Crystal, Symmetry, System, Theory, Average DOS within approximately ±0.4 eV of the Fermi level [states/eV per atom]
TiNbCo4Al2, No. 115, -, r2SCAN, 0.773
Ti2Ag, No. 139, "tin on the titanium site, 1 in every 18 substituted", HSE06, 0.451
ZrNbSb, No. 139, "neutral vacant antimony site, 30 atoms per supercell", HSE06, 0.473
ScPd2Ag, No. 123, -, r2SCAN, 0.476